First-principles data

* SrAg2Se2 (space group No. 164): PET-MAD-S 1.6 (machine-learned potential) stiffness matrix element C44 10.39 GPa, Poisson's ratio (Voigt–Reuss–Hill average) 0.355, isotropic aggregate VP 3.417 km s⁻¹, transverse acoustic velocity vT in polycrystalline form 1.621 km s⁻¹, elastic Debye temperature θD 185.8 K
* Ti2CuSn (space group No. 123): SevenNet-l3i5 (machine-learned potential) stiffness matrix element C44 70.10 GPa, Poisson's ratio (Voigt–Reuss–Hill average) 0.327, isotropic aggregate VP 4.975 km s⁻¹, transverse acoustic velocity vT in polycrystalline form 2.525 km s⁻¹, elastic Debye temperature θD 330.5 K
* YRu2GeAs (space group No. 107): MACE-MPA-0 (machine-learned potential) stiffness matrix element C44 44.55 GPa, Poisson's ratio (Voigt–Reuss–Hill average) 0.306, isotropic aggregate VP 5.173 km s⁻¹, transverse acoustic velocity vT in polycrystalline form 2.735 km s⁻¹, elastic Debye temperature θD 348.1 K
* AgAlSn (space group No. 216): DFT-LDA stiffness matrix element C44 19.82 GPa, orientationally averaged unscreened plasma frequency 7.065 eV, mean ρ0 × λ over crystal directions 11.44 10⁻¹⁶ Ω m², Poisson's ratio (Voigt–Reuss–Hill average) 0.408, isotropic aggregate VP 3.887 km s⁻¹, transverse acoustic velocity vT in polycrystalline form 1.529 km s⁻¹
* ZrWNb2 (space group No. 225): GGA-PBEsol stiffness matrix element C44 30.96 GPa, orientationally averaged unscreened plasma frequency 8.059 eV, mean ρ0 × λ over crystal directions 4.497 10⁻¹⁶ Ω m², Poisson's ratio (Voigt–Reuss–Hill average) 0.397, isotropic aggregate VP 4.686 km s⁻¹, transverse acoustic velocity vT in polycrystalline form 1.937 km s⁻¹
* Al8Ge (space group I4/mmm): PET-MAD-S 1.6 (machine-learned potential) stiffness matrix element C44 29.00 GPa, Poisson's ratio (Voigt–Reuss–Hill average) 0.362, isotropic aggregate VP 5.888 km s⁻¹, transverse acoustic velocity vT in polycrystalline form 2.735 km s⁻¹, elastic Debye temperature θD 362.7 K
* Nb2AuC (space group No. 166): MACE-MPA-0 (machine-learned potential) stiffness matrix element C44 56.95 GPa, Poisson's ratio (Voigt–Reuss–Hill average) 0.315, isotropic aggregate VP 4.409 km s⁻¹, transverse acoustic velocity vT in polycrystalline form 2.290 km s⁻¹, elastic Debye temperature θD 308.2 K
* La2GaTe (space group No. 123): HSE stiffness matrix element C44 17.22 GPa
* ScRhAu2 (space group No. 123): PET-MAD-S 1.6 (machine-learned potential) stiffness matrix element C44 78.50 GPa, Poisson's ratio (Voigt–Reuss–Hill average) 0.340, isotropic aggregate VP 3.887 km s⁻¹, transverse acoustic velocity vT in polycrystalline form 1.913 km s⁻¹, elastic Debye temperature θD 250.4 K
* AuInSn2 (space group No. 123): GGA-PBEsol stiffness matrix element C44 16.49 GPa, orientationally averaged unscreened plasma frequency 7.720 eV, basal-plane Drude plasma energy ħω_p 8.045 eV, c-axis Drude plasma frequency 7.024 eV, mean ρ0 × λ over crystal directions 9.705 10⁻¹⁶ Ω m², (ρλ)_ab 9.267 10⁻¹⁶ Ω m²
* TaTiW4Mo2 (space group No. 115): PET-MAD-S 1.6 (machine-learned potential) stiffness matrix element C44 91.97 GPa, Poisson's ratio (Voigt–Reuss–Hill average) 0.303, isotropic aggregate VP 4.673 km s⁻¹, transverse acoustic velocity vT in polycrystalline form 2.482 km s⁻¹, elastic Debye temperature θD 326.8 K
* GaSbNP (space group No. 156): PET-OMAD-S (machine-learned potential) stiffness matrix element C44 18.05 GPa, Poisson's ratio (Voigt–Reuss–Hill average) 0.331, isotropic aggregate VP 4.402 km s⁻¹, transverse acoustic velocity vT in polycrystalline form 2.212 km s⁻¹, elastic Debye temperature θD 279.7 K
* Pd2InAl (space group No. 123): MACE-MPA-0 (machine-learned potential) stiffness matrix element C44 40.40 GPa, Poisson's ratio (Voigt–Reuss–Hill average) 0.369, isotropic aggregate VP 4.270 km s⁻¹, transverse acoustic velocity vT in polycrystalline form 1.943 km s⁻¹, elastic Debye temperature θD 257.8 K
* BiAlO2S (space group P4mm): SevenNet-l3i5 (machine-learned potential) stiffness matrix element C44 31.72 GPa, Poisson's ratio (Voigt–Reuss–Hill average) 0.310, isotropic aggregate VP 4.978 km s⁻¹, transverse acoustic velocity vT in polycrystalline form 2.612 km s⁻¹, elastic Debye temperature θD 348.5 K
* CsLiMgTe2 (space group No. 119): PET-MAD-S 1.6+D3(BJ) (machine-learned potential) stiffness matrix element C44 12.63 GPa, Poisson's ratio (Voigt–Reuss–Hill average) 0.225, isotropic aggregate VP 3.051 km s⁻¹, transverse acoustic velocity vT in polycrystalline form 1.817 km s⁻¹, elastic Debye temperature θD 187.2 K
* FrGaTe2 (space group P63/mmc): PET-MAD-S 1.6 (machine-learned potential) stiffness matrix element C44 14.41 GPa, Poisson's ratio (Voigt–Reuss–Hill average) 0.370, isotropic aggregate VP 2.591 km s⁻¹, transverse acoustic velocity vT in polycrystalline form 1.176 km s⁻¹, elastic Debye temperature θD 120.5 K